In3Ga3Al2As8 (R3m) by PBEsol -> single-crystal elastic constant C44 29.77 GPa, VRH Poisson's ratio 0.274, empirically predicted hardness HV 5.095 GPa, polycrystalline longitudinal sound velocity 4.622 km/s, transverse sound velocity vt of the polycrystalline aggregate 2.581 km/s, θD from elastic constants 293.6 K
In2GaNSb2 (P-4m2) by PET-OMat-S (machine-learned potential) -> single-crystal elastic constant C44 27.16 GPa, VRH Poisson's ratio 0.330, empirically predicted hardness HV 3.115 GPa, polycrystalline longitudinal sound velocity 3.737 km/s, transverse sound velocity vt of the polycrystalline aggregate 1.881 km/s, θD from elastic constants 210.8 K
HgSnN2 (I-42d) by PBEsol+SOC -> single-crystal elastic constant C44 58.10 GPa, VRH Poisson's ratio 0.356, polycrystalline longitudinal sound velocity 4.468 km/s, transverse sound velocity vt of the polycrystalline aggregate 2.110 km/s, θD from elastic constants 281.4 K
Cs2YScS4 (P-3m1) by PET-OMat-S (machine-learned potential) -> single-crystal elastic constant C44 23.46 GPa, VRH Poisson's ratio 0.250, polycrystalline longitudinal sound velocity 4.435 km/s, transverse sound velocity vt of the polycrystalline aggregate 2.560 km/s, θD from elastic constants 279.4 K
HfTa2NbC4 (P4/mmm) by SevenNet-l3i5 (machine-learned potential) -> single-crystal elastic constant C44 128.5 GPa, VRH Poisson's ratio 0.265, polycrystalline longitudinal sound velocity 6.508 km/s, transverse sound velocity vt of the polycrystalline aggregate 3.679 km/s, θD from elastic constants 538.0 K
TiIr2Au (P4/mmm) by PET-OMAD-S (machine-learned potential) -> single-crystal elastic constant C44 171.0 GPa, VRH Poisson's ratio 0.265, polycrystalline longitudinal sound velocity 5.010 km/s, transverse sound velocity vt of the polycrystalline aggregate 2.833 km/s, θD from elastic constants 383.1 K
Al4SnSb2Te (I-42m) by PET-OMAD-S (machine-learned potential) -> single-crystal elastic constant C44 33.34 GPa, maximum phonon frequency at Γ (simulation cell) 338.4 cm^-1, VRH Poisson's ratio 0.264, polycrystalline longitudinal sound velocity 4.388 km/s, transverse sound velocity vt of the polycrystalline aggregate 2.484 km/s, θD from elastic constants 266.1 K
LiAg4Br5 (I4/m) by SevenNet-l3i5 (machine-learned potential) -> single-crystal elastic constant C44 9.53 GPa, VRH Poisson's ratio 0.404, polycrystalline longitudinal sound velocity 2.885 km/s, transverse sound velocity vt of the polycrystalline aggregate 1.159 km/s, θD from elastic constants 134.6 K
CdRh2Al (Fm-3m) by HISS -> single-crystal elastic constant C44 84.86 GPa, VRH Poisson's ratio 0.316, polycrystalline longitudinal sound velocity 5.520 km/s, transverse sound velocity vt of the polycrystalline aggregate 2.861 km/s, θD from elastic constants 390.6 K
TiNbP2 (R3m) by MACE-MPA-0 (machine-learned potential) -> single-crystal elastic constant C44 130.6 GPa, VRH Poisson's ratio 0.224, polycrystalline longitudinal sound velocity 6.980 km/s, transverse sound velocity vt of the polycrystalline aggregate 4.162 km/s, θD from elastic constants 551.7 K
CdAgZn (P-6m2) by PET-MAD-S 1.6 (machine-learned potential) -> single-crystal elastic constant C44 12.11 GPa, VRH Poisson's ratio 0.369, polycrystalline longitudinal sound velocity 3.472 km/s, transverse sound velocity vt of the polycrystalline aggregate 1.584 km/s, θD from elastic constants 204.8 K
TiPdGe (F-43m) by HSE06 -> single-crystal elastic constant C44 82.77 GPa, VRH Poisson's ratio 0.334, polycrystalline longitudinal sound velocity 5.573 km/s, transverse sound velocity vt of the polycrystalline aggregate 2.782 km/s, θD from elastic constants 360.4 K
AgIn2PS2 (I-4m2) by PBEsol -> single-crystal elastic constant C44 25.69 GPa, VRH Poisson's ratio 0.357, polycrystalline longitudinal sound velocity 4.296 km/s, transverse sound velocity vt of the polycrystalline aggregate 2.026 km/s, θD from elastic constants 234.0 K
VNi6In (P4/mmm) by PET-OMat-S (machine-learned potential) -> single-crystal elastic constant C44 99.19 GPa, VRH Poisson's ratio 0.301, polycrystalline longitudinal sound velocity 5.683 km/s, transverse sound velocity vt of the polycrystalline aggregate 3.034 km/s, θD from elastic constants 440.3 K
NbRuP (F-43m) by HSE06 -> single-crystal elastic constant C44 103.2 GPa, VRH Poisson's ratio 0.333, polycrystalline longitudinal sound velocity 6.638 km/s, transverse sound velocity vt of the polycrystalline aggregate 3.320 km/s, θD from elastic constants 439.1 K
Li3YAs2 (P-3m1) by PBEsol -> single-crystal elastic constant C44 50.29 GPa, VRH Poisson's ratio 0.172, polycrystalline longitudinal sound velocity 5.408 km/s, transverse sound velocity vt of the polycrystalline aggregate 3.404 km/s, θD from elastic constants 434.0 K
Cu3C (P6322) by MACE-MPA-0 (machine-learned potential) -> single-crystal elastic constant C44 43.26 GPa, VRH Poisson's ratio 0.370, polycrystalline longitudinal sound velocity 4.782 km/s, transverse sound velocity vt of the polycrystalline aggregate 2.172 km/s, θD from elastic constants 326.2 K
ZrPbPtS6 (P3m1) by rVV10 -> single-crystal elastic constant C44 8.92 GPa, VRH Poisson's ratio 0.282
MoPdNi2Ge2 (P4mm) by SevenNet-l3i5 (machine-learned potential) -> single-crystal elastic constant C44 37.02 GPa, VRH Poisson's ratio 0.406, polycrystalline longitudinal sound velocity 4.865 km/s, transverse sound velocity vt of the polycrystalline aggregate 1.938 km/s, θD from elastic constants 272.6 K
NaHgSbO4 (I-4) by HSE12s (remark: doubtful: it relaxed to a cell whose proportions differ from the given one's by over 8%) -> single-crystal elastic constant C44 11.71 GPa
Ti3Co2Cu (P4/mmm) by PET-OMat-S (machine-learned potential) -> single-crystal elastic constant C44 54.50 GPa, VRH Poisson's ratio 0.370, polycrystalline longitudinal sound velocity 5.457 km/s, transverse sound velocity vt of the polycrystalline aggregate 2.480 km/s, θD from elastic constants 348.4 K
Hg4S2SeTe (I-4) by PET-MAD-S 1.6 (machine-learned potential) -> single-crystal elastic constant C44 20.76 GPa, VRH Poisson's ratio 0.376, polycrystalline longitudinal sound velocity 2.937 km/s, transverse sound velocity vt of the polycrystalline aggregate 1.308 km/s, θD from elastic constants 142.7 K
HfNbZnC (P-3m1) by SevenNet-l3i5 (machine-learned potential) -> single-crystal elastic constant C44 89.60 GPa, VRH Poisson's ratio 0.319, polycrystalline longitudinal sound velocity 5.061 km/s, transverse sound velocity vt of the polycrystalline aggregate 2.612 km/s, θD from elastic constants 348.1 K
CaCd2La (Fm-3m) by PBEsol -> single-crystal elastic constant C44 33.16 GPa, VRH Poisson's ratio 0.283, polycrystalline longitudinal sound velocity 3.561 km/s, transverse sound velocity vt of the polycrystalline aggregate 1.959 km/s, θD from elastic constants 214.5 K